Calculated properties

PBEsol on HSE06 geometries run on Ge-I, substitutional carbon impurity next to a vacancy, at the measured lattice, charge -1, spin 1/2, about Cs symmetry, nucleus: Ge with 4 Ge at 2.44 to 2.45 Å, 6.43 Å from the atom with the most spin (remark: sensitive to the k-mesh; the isotropic part lacks core polarization) finished: ⁷³Ge Fermi contact hyperfine interaction = -1.60 MHz, anisotropic ⁷³Ge hyperfine coupling constant b (A∥ = a + 2b) = -0.80 MHz